Computed values

* CrTe2 in #12, parallel spin configuration: GGA-PBEsol lattice constant a 6.503 Å, lattice constant b 3.754 Å, lattice constant c 5.964 Å, density 7.006 g/cm³, mean distance to the nearest neighbour 2.656 Å
* SiCl4 in #217, at a pressure of 1 GPa: HSE06+D3 lattice constant a 6.729 Å, density 1.852 g/cm³, mean distance to the nearest neighbour 2.011 Å, shortest distance from Cl to its first shell of neighbours 2.011 Å, longest distance from Cl to its first shell of neighbours 2.011 Å, change in volume -16.92 % [experiment: SiCl4 (phase not stated) at ambient pressure: density 1.9 g/cm³ (solid)]
* MgHg5S2Te4 in #156, (0001)-plane biaxial strain: +2.4%: r²SCAN lattice constant a 4.600 Å, lattice constant c 21.54 Å, density 6.738 g/cm³, mean distance to the nearest neighbour 2.729 Å, shortest distance from Te to its first shell of neighbours 2.792 Å, longest distance from Te to its first shell of neighbours 2.858 Å
* CoIn2TiO6 in #146: GGA-PBEsol lattice constant a 5.286 Å, lattice constant c 14.01 Å, density 6.354 g/cm³, mean distance to the nearest neighbour 1.985 Å, shortest distance from Ti to its first shell of neighbours 1.903 Å, longest distance from Ti to its first shell of neighbours 2.082 Å
* Y2NiAl4Si2 in #139: GGA-PBEsol lattice constant a 4.075 Å, lattice constant c 19.09 Å, density 4.197 g/cm³, mean distance to the nearest neighbour 2.588 Å
* Sc2O in #164: r²SCAN lattice constant a 3.231 Å, lattice constant c 5.201 Å, density 3.739 g/cm³, mean distance to the nearest neighbour 2.246 Å
* Be2SnGePAs3 in #1, at a pressure of 0.5 GPa: HSE lattice constant a 5.428 Å, lattice constant b 5.431 Å, lattice constant c 6.667 Å, density 4.801 g/cm³, mean distance to the nearest neighbour 2.265 Å, shortest distance from Ge to its first shell of neighbours 2.356 Å
* C4H8N3O4As in P1, at 0.5 GPa: r2SCAN+D3(BJ) lattice constant a 4.553 Å, lattice constant c 6.638 Å, density 2.115 g/cm³, mean distance to the nearest neighbour 1.174 Å, shortest distance from As to its first shell of neighbours 1.495 Å, longest distance from As to its first shell of neighbours 1.730 Å
* C14H4Se12 in P-1: r2SCAN+D3(BJ) lattice constant a 6.441 Å, lattice constant b 6.585 Å, lattice constant c 12.87 Å, density 3.601 g/cm³, mean distance to the nearest neighbour 1.493 Å
* HfPd2In in #123, (001)-plane biaxial strain: -0.8%: r²SCAN lattice constant a 3.339 Å, lattice constant c 6.452 Å, density 11.68 g/cm³, mean distance to the nearest neighbour 2.823 Å, shortest distance from Pd to its first shell of neighbours 2.784 Å, longest distance from Pd to its first shell of neighbours 2.950 Å
* Mo4CrMn3 in #123, (001)-plane biaxial strain: +1%: r²SCAN (remark: doubtful) lattice constant a 3.064 Å, lattice constant c 12.12 Å, density 8.770 g/cm³, mean distance to the nearest neighbour 2.634 Å, shortest distance from Cr to its first shell of neighbours 2.612 Å, longest distance from Cr to its first shell of neighbours 2.612 Å
* MoPt7 in #139: r²SCAN lattice constant a 3.937 Å, lattice constant c 15.80 Å, density 19.81 g/cm³, mean distance to the nearest neighbour 2.751 Å